Computed values

Formula	Space group	Theory	Result
Rh5La7	C2/m	r2SCAN	interband ε2 (0.5 eV) 56; interband ε2 (0.75 eV) 37; interband ε2 (1 eV) 28; interband ε2 (1.25 eV) 23; interband ε2 (1.5 eV) 23; interband ε2 (2 eV) 21
NpTlRbBr6	P-31c	r2SCAN+U	electrons per atom (filled shells, Np 5f) 3.8; band centre from the valence band top (filled shells, Np 5f) -1.10 eV; electrons per atom (filled shells, Br 4p) 5.4; band centre from the valence band top (filled shells, Br 4p) -1.31 eV
CuNi3Sr2Ge2	P3m1	r2SCAN	elastic constant (C11) 186 GPa; elastic constant (C12) 70.9 GPa; elastic constant (C13) 23.4 GPa; elastic constant (C33) 117 GPa; elastic constant (C44) 16.3 GPa; elastic constant (C14) 0.3 GPa
W2Cr	Cmcm	r2SCAN	formation energy 0.14 eV/atom